| Formula | Case | Method | Remark | Result |
|---|---|---|---|---|
| Ga2O3 (amorphous) | O atom (bonded to 3 Ga at 1.83 to 2.01 Å) (the 5th highest in coupling of 5 such), pristine, quenched model 6 | r2SCAN meta-GGA | such values missed their lab check; a learned potential made the glass | ¹⁷O quadrupole coupling C_Q (eQV_zz/h) 4.59 MHz; asymmetry parameter η of the electric field gradient tensor 0.65 |
| amorphous InGaO_x (In/Ga = 2/1) | O atom (bonded to 1 In and 2 Ga at 1.87 to 2.18 Å), pristine, quenched model 6 | r2SCAN meta-GGA | such values missed their lab check; a learned potential made the glass | ¹⁷O quadrupole coupling C_Q (eQV_zz/h) 5.91 MHz; asymmetry parameter η of the electric field gradient tensor 0.52 |
| amorphous InZnO_x (In/Zn = 2/1) | O atom (neighbours Zn at 1.83 Å (which has 3 O), Zn at 1.97 Å (5 O), In at 2.04 Å (4 O); 2.59 Å from the defect) at an O vacancy (charge +2; the missing O was bonded to 1 In and 3 Zn; nearest metals Zn at 1.9 Å, Zn at 2.3 Å, Zn at 2.4 Å, In at 2.5 Å and In at 3.3 Å) | r2SCAN meta-GGA | such values missed their lab check; a learned potential made the glass | ¹⁷O quadrupole coupling C_Q (eQV_zz/h) 5.53 MHz; asymmetry parameter η of the electric field gradient tensor 0.53 |
| amorphous Ga-Zn oxide (Ga:Zn = 5:1) | O atom (bonded to 3 Ga at 1.86 to 1.96 Å) (the highest in coupling of 3 such), defect-free, quenched sample 8 | r2SCAN meta-GGA | such values missed their lab check; a learned potential made the glass | ¹⁷O quadrupole coupling C_Q (eQV_zz/h) 6.68 MHz; asymmetry parameter η of the electric field gradient tensor 0.21 |
| non-crystalline In–Ga–Zn oxide with [In]:[Ga]:[Zn] = 1:2:1 | O atom (bonded to 1 In, 2 Ga and 1 Zn at 1.92 to 2.18 Å), pristine, quenched model 8 | HSE06 on r²SCAN geometries | such values missed their lab check; a learned potential made the glass | ¹⁷O quadrupole coupling C_Q (eQV_zz/h) -1.28 MHz |
| non-crystalline In–Ga–Zn oxide with [In]:[Ga]:[Zn] = 2:3:1 | O atom (bonded to 2 In and 2 Ga; 3.27 Å from the defect) at an O vacancy (charge 0; the missing O was bonded to 2 In and 2 Ga; nearest metals Ga at 1.6 Å, In at 1.8 Å, In at 2.5 Å, Ga at 2.8 Å and Zn at 2.9 Å) | LAK on r²SCAN geometries | such values missed their lab check; a learned potential made the glass | ¹⁷O quadrupole coupling C_Q (eQV_zz/h) 3.03 MHz |
| amorphous GaZnO_x (Ga/Zn = 2/1) | O atom (bonded to 2 Ga and 1 Zn; 3.90 Å from the defect) at an O vacancy (charge 0; the missing O was bonded to 2 Ga and 1 Zn; nearest metals Ga at 1.5 Å, Ga at 1.6 Å, Zn at 2.4 Å, Zn at 3.1 Å and Ga at 3.2 Å) | HSE06 on r²SCAN geometries | such values missed their lab check; a learned potential made the glass | ¹⁷O quadrupole coupling C_Q (eQV_zz/h) 5.87 MHz |
| amorphous In-Ga oxide (In:Ga = 1:2) | O atom (bonded to 3 Ga; 2.35 Å from the defect) at an O vacancy (charge 0; the missing O was bonded to 2 Ga; nearest metals Ga at 1.6 Å, Ga at 1.7 Å, Ga at 2.6 Å, In at 3.3 Å and In at 3.5 Å) | HSE06 on r²SCAN geometries | such values missed their lab check; a learned potential made the glass | ¹⁷O quadrupole coupling C_Q (eQV_zz/h) 4.35 MHz |
| amorphous In-Ga-Zn oxide (In:Ga:Zn = 3:2:1) | O atom (bonded to 3 In and 1 Ga; 3.39 Å from the defect) at an O vacancy holding one H (charge -1; as H on metal; the missing O was bonded to 2 In and 2 Ga; nearest metals Ga at 1.6 Å, In at 2.1 Å, Ga at 2.2 Å, In at 2.8 Å and Zn at 3.4 Å) | r2SCAN meta-GGA | such values missed their lab check; a learned potential made the glass; it may ionize in a larger cell; metals trap two of the electrons, and in HSE06 such forms are almost never as stable as charge +1 | ¹⁷O quadrupole coupling C_Q (eQV_zz/h) 2.08 MHz; asymmetry parameter η of the electric field gradient tensor 0.32 |
| InGaZnO4 (amorphous) | O atom (bonded to 2 Ga and 1 Zn; 2.32 Å from the defect) at an O vacancy with one H 3.5 Å away (charge -1; as H on metal; the missing O was bonded to 3 In and 1 Ga; the metals nearest to the vacant site are In at 1.6 Å, In at 1.8 Å, In at 2.2 Å, Zn at 3.5 Å and Ga at 3.6 Å) | HSE06 on r²SCAN geometries | such values missed their lab check; a learned potential made the glass; metals trap two of the electrons, and in HSE06 such forms are almost never as stable as charge +1 | ¹⁷O quadrupole coupling C_Q (eQV_zz/h) 5.79 MHz |
| amorphous Ga-Zn oxide (Ga:Zn = 1:1) | O atom (bonded to 1 Ga and 3 Zn at 1.90 to 2.03 Å), defect-free, quenched sample 7 | r2SCAN meta-GGA | such values missed their lab check; a learned potential made the glass | ¹⁷O quadrupole coupling C_Q (eQV_zz/h) -2.60 MHz; asymmetry parameter η of the electric field gradient tensor 0.79 |
| amorphous InGaO_x (In/Ga = 1/5) | O atom (bonded to 2 In and 1 Ga at 1.88 to 2.15 Å), pristine, quenched model 3 | HSE06 on r²SCAN geometries | such values missed their lab check; a learned potential made the glass | ¹⁷O quadrupole coupling C_Q (eQV_zz/h) 5.78 MHz |
| amorphous InGaO_x (In/Ga = 1/1) | O atom (bonded to 2 In and 1 Ga; 2.76 Å from the defect) at interstitial H (charge -1; as a hydroxyl; nearest metals Ga at 2.3 Å, Ga at 2.6 Å, In at 2.6 Å, Ga at 2.7 Å and In at 2.7 Å) | LAK on r²SCAN geometries | such values missed their lab check; a learned potential made the glass; metals trap two of the electrons, and in HSE06 such forms are almost never as stable as charge +1; includes a lasting rearrangement of the glass | ¹⁷O quadrupole coupling C_Q (eQV_zz/h) 5.46 MHz |
| amorphous InZnO_x (In/Zn = 1/3) | O atom (bonded to 2 In and 2 Zn at 1.99 to 2.21 Å), pristine, quenched model 6 | r2SCAN meta-GGA | such values missed their lab check; a learned potential made the glass | ¹⁷O quadrupole coupling C_Q (eQV_zz/h) 3.49 MHz; asymmetry parameter η of the electric field gradient tensor 0.85 |
| amorphous In-Ga-Zn oxide (In:Ga:Zn = 1:1:2) | O atom (bonded to 1 In and 2 Ga; 2.67 Å from the defect) at an O vacancy with one H 3.1 Å away (charge -1; as H on metal; the missing O was bonded to 2 Ga and 1 Zn; the metals nearest to the vacant site are In at 1.8 Å, Zn at 2.1 Å, Ga at 2.7 Å, In at 3.0 Å and Ga at 3.1 Å) | HSE06 on r²SCAN geometries | such values missed their lab check; a learned potential made the glass; it may ionize in a larger cell; metals trap two of the electrons, and in HSE06 such forms are almost never as stable as charge +1 | ¹⁷O quadrupole coupling C_Q (eQV_zz/h) 6.03 MHz |
| amorphous GaZnO_x (Ga/Zn = 1/5) | O atom (bonded to 1 Ga and 2 Zn; 2.98 Å from the defect) (the higher in coupling of 2 such) at interstitial H (charge -1; as H on metal; nearest metals Zn at 1.7 Å, Zn at 1.8 Å, Zn at 2.8 Å, Zn at 3.3 Å and Zn at 3.4 Å) | LAK on r²SCAN geometries | such values missed their lab check; a learned potential made the glass; usually not the lowest form at this charge | ¹⁷O quadrupole coupling C_Q (eQV_zz/h) 4.91 MHz |
| non-crystalline In–Ga–Zn oxide with [In]:[Ga]:[Zn] = 2:1:3 | O atom (bonded to 1 In, 1 Ga and 2 Zn; 3.65 Å from the defect) at interstitial H (charge +1; as a hydroxyl; nearest metals Zn at 2.4 Å, Zn at 2.4 Å, In at 2.5 Å, In at 2.6 Å and In at 2.7 Å) | HSE06 on r²SCAN geometries | such values missed their lab check; a learned potential made the glass; the sign means little, as η is near 1 | ¹⁷O quadrupole coupling C_Q (eQV_zz/h) 1.84 MHz |
| non-crystalline In–Ga–Zn oxide with [In]:[Ga]:[Zn] = 5:1:6 | O atom (bonded to 2 In and 1 Zn at 1.91 to 2.16 Å), pristine, quenched model 7 | r2SCAN meta-GGA | such values missed their lab check; a learned potential made the glass | ¹⁷O quadrupole coupling C_Q (eQV_zz/h) 4.12 MHz; asymmetry parameter η of the electric field gradient tensor 0.64 |
| amorphous InZnO_x (In/Zn = 1/2) | O atom (neighbours Zn at 1.92 Å (which has 3 O), In at 2.10 Å (5 O), Zn at 2.11 Å (5 O), In at 2.19 Å (5 O); 2.94 Å from the defect) at an O vacancy holding one H (charge +1; as H on metal; the missing O was bonded to 1 In and 3 Zn; nearest metals Zn at 1.9 Å, Zn at 1.9 Å, In at 2.4 Å, Zn at 2.8 Å and In at 3.0 Å) | HSE06 on r²SCAN geometries | such values missed their lab check; a learned potential made the glass; includes a lasting rearrangement of the glass | ¹⁷O quadrupole coupling C_Q (eQV_zz/h) 1.20 MHz; asymmetry parameter η of the electric field gradient tensor 0.89 |
| amorphous In-Zn oxide (In:Zn = 5:1) | O atom (bonded to 4 In; 3.37 Å from the defect) at an O vacancy holding two H (charge 0; as two H on metals; the missing O was bonded to 2 In and 1 Zn; nearest metals Zn at 2.0 Å, In at 2.2 Å, In at 2.5 Å, Zn at 2.7 Å and In at 3.5 Å) | HSE06 on r²SCAN geometries | such values missed their lab check; a learned potential made the glass; includes a lasting rearrangement of the glass | ¹⁷O quadrupole coupling C_Q (eQV_zz/h) -4.69 MHz |
| non-crystalline In–Ga–Zn oxide with [In]:[Ga]:[Zn] = 1:4:1 | O atom (bonded to 2 Ga and 1 Zn at 1.81 to 1.96 Å), pristine, quenched model 5 | HSE06 on r²SCAN geometries | such values missed their lab check; a learned potential made the glass | ¹⁷O quadrupole coupling C_Q (eQV_zz/h) 6.29 MHz |
| non-crystalline In–Ga–Zn oxide with [In]:[Ga]:[Zn] = 1:3:6 | O atom (bonded to 1 Ga and 3 Zn; 2.47 Å from the defect) at an O vacancy with one H 4.2 Å away (charge -1; as H on metal; the missing O was bonded to 1 Ga and 3 Zn; the metals nearest to the vacant site are Zn at 1.4 Å, Zn at 1.4 Å, Zn at 1.6 Å, Zn at 3.4 Å and Zn at 3.4 Å) | r2SCAN meta-GGA | such values missed their lab check; a learned potential made the glass; metals trap two of the electrons, and in HSE06 such forms are almost never as stable as charge +1; the sign means little, as η is near 1 | ¹⁷O quadrupole coupling C_Q (eQV_zz/h) 3.92 MHz; asymmetry parameter η of the electric field gradient tensor 0.94 |
| non-crystalline In–Ga–Zn oxide with [In]:[Ga]:[Zn] = 3:1:1 | O atom (bonded to 2 In, 1 Ga and 1 Zn; 3.81 Å from the defect) at interstitial H (charge -1; as a hydroxyl; nearest metals Ga at 2.4 Å, In at 2.5 Å, In at 2.6 Å, Ga at 2.9 Å and In at 3.1 Å) | r2SCAN meta-GGA | such values missed their lab check; a learned potential made the glass; it may ionize in a larger cell; metals trap two of the electrons, and in HSE06 such forms are almost never as stable as charge +1; includes a lasting rearrangement of the glass | ¹⁷O quadrupole coupling C_Q (eQV_zz/h) -2.12 MHz; asymmetry parameter η of the electric field gradient tensor 0.59 |
| non-crystalline In–Ga–Zn oxide with [In]:[Ga]:[Zn] = 4:1:1 | O atom (bonded to 4 In; 3.99 Å from the defect) at interstitial H (charge +1; as a hydroxyl; nearest metals Zn at 2.4 Å, Ga at 2.5 Å, In at 2.6 Å, In at 2.8 Å and In at 2.9 Å) | HSE06 on r²SCAN geometries | such values missed their lab check; a learned potential made the glass | ¹⁷O quadrupole coupling C_Q (eQV_zz/h) 2.24 MHz |